Simulation summary

compound & space group & system & functional & remark & result \\
\hline
Ti2WCo & Cmmm & - & EAM (force field) & - & volume 15.7 Å³ per atom \\
CuCd6InO8 & P-42m & Zn substituting for Cd (site 3 of 3), 1 in 12 & HSE06 & - & substitution energy -1.01 eV \\
Sr$_{2}$Pt$_{4}$Si$_{3}$ & C2 & neutral Pt on the Si site (PtSi) (4-fold site), 36 atoms per supercell & PBEsol & - & density of states within about 0.4 eV of the Fermi level 0.529 states/eV per atom \\
TiVO4 & Pmma & (110) surface, 5.3 Å film & HSE06 & doubtful: it includes the strain energy of another functional's geometry & surface energy 0.98 J/m² \\
Mg$_{2}$PbS$_{3}$ & - & (11-20)-cut slab, ~8 Å thick, indexed on the ordered crystal's axes & HSE06 & - & ionization potential 5.21 eV \\
δ-phase Y$_{4}$Zr$_{3}$O$_{12}$ & - & - & PBEsol & - & energy of formation -3.57 eV per atom \\
(10-11) Ca$_{2}$PbBr$_{6}$ surface & P-31m & 9.0 Å thick film & PBEsol & - & electron affinity 3.31 eV \\
(101) La$_{2}$Pd$_{2}$O$_{5}$ surface & P4$_{2}$/m & 8.5 Å thick film & HSE06 & - & computed smallest direct gap 2.142 eV \\
Pt8Ni & I4/mmm & - & r2SCAN+rVV10 & - & density of states within about 0.2 eV of the Fermi level 1.306 states/eV per atom; spin polarisation near the Fermi level -34.02 %; largest spin moment on one atom 1.127 μB \\
Mo$_{2}$Co$_{2}$Ni$_{3}$Si$_{8}$ & R3m & Ge substitutional on Si (GeSi) (site 6 of 8), 1/24 substitution & PBEsol & - & substitution energy 0.32 eV \\
CuAl2Se4 & I-42m & As substituting for Se, 1 in 20 & r2SCAN+D4 & - & density of states within about 0.4 eV of the Fermi level 0.459 states/eV per atom \\
TaV$_{5}$W$_{6}$ & Immm & - & SevenNet-l3i5 (machine-learned potential) & - & volume 15.1 Å³ per atom \\
Rh2Pt4In3Sn5 & Pm & - & PBEsol & - & density of states within about 0.4 eV of the Fermi level 0.376 states/eV per atom; energy of mixing from RhPt2Sn4 and RhPt2In4 in the R-3m structure -27.02 meV/atom \\
ZrV$_{3}$N$_{4}$ & Pm-3m & - & PBEsol & - & reflectance at 589 nm 62.45 %; refractive index at 589 nm 1.119; extinction coefficient at 589 nm 2.726; refractive index at 193 nm 1.789; extinction coefficient at 193 nm 1.962 \\
antiperovskite Co$_{3}$InN & - & Bi substitutional on In (BiIn), 1/7 substitution & r²SCAN & - & lattice constant a 3.836 Å; mean distance from the doped site to its 12 nearest neighbours 2.746 Å; change in volume per atom 1.131 % \\
Rb2AuCl & R-3m & - & r²SCAN & - & lattice constant a 4.757 Å; lattice constant c 23.90 Å \\